Calculated properties

crystal & case & method & remark & result \\
\hline
reaction NiH(tmeda)Cl* + H* → Ni(tmeda)Cl* + H2* on Al/Ni-terminated NiAl(110) & tmeda: tetramethylethylenediamine & RPBE//rev-vdW-DF2 & only an estimate, as no saddle converged; further bonds break past the saddle & activation barrier with respect to the separately adsorbed reactants 1.18 eV \\
cyclo-[CH$_{2}$CH$_{2}$CH$_{2}$CH$_{2}$CH$_{2}$] on Si-terminated NiSi$_{2}$(111) & - & optB88-vdW//rev-vdW-DF2 & the same calculation in rev-vdW-DF2 missed its lab check on binding energies & harmonic Gibbs free energy of adsorption at 10 Pa and 200 °C 0.66 eV; harmonic Gibbs free energy of adsorption at 10 Pa and 300 °C 0.89 eV; harmonic Gibbs free energy of adsorption at 10 Pa and 400 °C 1.11 eV \\
interstitial Mg atom in densified a-SiO$_{2}$ & charge state +1, E$_{F}$ at midgap, averaged over the lowest-energy site of each cell & DD-PBE0 on r²SCAN geometries & not checked against measurements; the glass is a bond-switching model; charge or spin leaves the guest in some cells & solution energy relative to a free Mg atom -1.27 eV \\
low-density non-crystalline InGaZnO$_{4}$ (mass density 4.75 g/cm³) & O atom (bonded to 2 In and 1 Ga at 1.84 to 2.08 Å), defect-free quenched configuration #2 & r²SCAN with semicore states & such values missed their lab check; a learned potential made the glass & C_Q (e²qQ/h) of ¹⁷O 4.74 MHz \\
amorphous In-Ga-Zn oxide (In:Ga:Zn = 2:1:1) & In atom (bonded to 5 O; 3.15 Å from the defect) at interstitial H (charge -1; as H on metal; nearest metals Ga at 1.5 Å, In at 2.3 Å, In at 2.9 Å, In at 3.1 Å and In at 3.3 Å) & r²SCAN & not checked against measurements; a learned potential made the glass; usually not the lowest form at this charge; includes a lasting rearrangement of the glass; without the cell's charged background, about 0.2 eV higher per unit of positive charge; with the core hole its sign may differ & initial-state chemical shift of the In 1s binding energy from its mean in the defect-free film 0.26 eV; In 1s binding energy shift in the initial-state approximation, relative to the same atom without the defect 0.21 eV \\
Rh(CH2CHCH2)3 adsorbed on Rh(211) & - & r²SCAN+rVV10//rev-vdW-DF2 & the same calculation in rev-vdW-DF2 missed its lab check on binding energies; some starts fell apart, so it may be short-lived; the slab's lower magnetic state isn't used & harmonic Gibbs free energy of adsorption at 10 Pa and 200 °C -3.71 eV; harmonic Gibbs free energy of adsorption at 10 Pa and 300 °C -3.43 eV; harmonic Gibbs free energy of adsorption at 10 Pa and 400 °C -3.14 eV \\
unsupported 6-cation-layer (001) slab cleaved from ferroelectric o-HfO$_{2}$ (Pca21) & polar c axis, 2 F⁻ adsorbed on the positive surface and 2 O replaced by F on the negative surface per 26 Å² cell, faces labeled by the as-cut polarization & r²SCAN+rVV10 & not checked against measurements; the film left that phase as it relaxed, and what it became depends on the search & interlayer relaxation between cation layers 1 and 2 relative to the bulk (numbered from the positive polar surface) 2.1 %; interlayer relaxation between cation layers 2 and 3 relative to the bulk (numbered from the positive polar surface) 2.9 %; interlayer relaxation between cation layers 3 and 4 relative to the bulk (numbered from the positive polar surface) 2.8 %; interlayer relaxation between cation layers 4 and 5 relative to the bulk (numbered from the positive polar surface) 2.9 %; interlayer relaxation between cation layers 5 and 6 relative to the bulk (numbered from the positive polar surface) 2.1 % \\
aqueous cleavage of the Si-O bond of Si(CH2NH2)(OH)2-OSiH3 (a cluster model of a low-k film or a silane's monolayer) by HF with H3O⁺ & 3 extra explicit H2O, [preassociated etchant] = 1 M, associative mechanism & ωB97M-V/SMD//B3LYP-D4 & this method missed its lab check & largest free energy barrier at 25 °C measured from the reactants or any preceding minimum 22.3 kJ/mol; log10 k (Eyring, per bond, k in s⁻¹, 25 °C, 1 M preassociated etchant) 8.9 \\
bare tungsten(110) & tris(dimethylamino)silane adsorbed on a full inhibitor layer of butanethiol (bound by BuSH → C4H9* + S* + ½ H2; 2.7 per nm²), slab cell with a surface area of 1.48 nm² & transition-state theory on rev-vdW-DF2//r²SCAN+rVV10 & not checked against measurements; with estimated vibrations & activation energy for molecular desorption from the Arrhenius equation at 250 °C 0.69 eV; log10 k$_{des}$ (k$_{des}$ in s⁻¹) for desorption of the intact molecule at 150 °C 10.1; log10 k$_{des}$ (k$_{des}$ in s⁻¹) for desorption of the intact molecule at 250 °C 11.7; log10 k$_{des}$ (k$_{des}$ in s⁻¹) for desorption of the intact molecule at 350 °C 12.7 \\
isolated neutral Li–In atom pair & pair potential normalized to the Coulomb repulsion of the bare nuclei, lowest electronic state obtained & scalar-relativistic r²SCAN & not checked against measurements & Coulomb screening factor for atoms 1.4 Å apart 0.00475; Coulomb screening factor for atoms 1.5 Å apart 0.00355; Coulomb screening factor for atoms 1.6 Å apart 0.00261; Coulomb screening factor for atoms 1.8 Å apart 0.00131; Coulomb screening factor for atoms 2 Å apart 0.000415; Coulomb screening factor for atoms 2.2 Å apart -0.000317 \\
wurtzite AlN & Zn at an interstitial site, uncharged & HSE06 & - & distance between Zn and its nearest N neighbour 1.92 Å; k$_{stretch}$(Zn–N) for the nearest N 11.0 eV/Å²; distance between Zn and its nearest Al neighbour 2.23 Å; k$_{stretch}$(Zn–Al) for the nearest Al 11.9 eV/Å²; distance from Zn to each of its 2nd to 3rd closest N neighbors 2.26 Å; radial force constant k$_{r}$ between Zn and each of the 2nd to 3rd closest neighbouring N atoms 1.2 eV/Å² \\
clean (0001)-oriented α-Al$_{2}$O$_{3}$ surface & C atom (in C3H8N; bonded to 2 H, N and C) of the adsorbed product of the step Hf(NEtMe)4 → Hf(NEtMe)3* + NEtMe*, surface coverage 0.73 nm⁻² & HSE06 ΔSCF on r²SCAN+rVV10 geometries & not checked against measurements; the product may have lower forms & carbon 1s core-electron binding energy shift (ΔCEBE) from C bonded to 2 H, N and C in gaseous tetrakis(ethylmethylamino)hafnium -1.33 eV \\